Computed values

gas-phase dissociation TaCl4(OPh) → TaCl3(OPh) + Cl; ωB97M-V//ωB97X-D3(BJ) (remark: not checked against measurements); bond dissociation energy at 0 K 3.80 eV
gas-phase dissociation TeH(SMe) → TeH + SMe; PBE0-D3(BJ)//ωB97X-D3(BJ) (remark: not checked against measurements); bond dissociation energy at 0 K 2.08 eV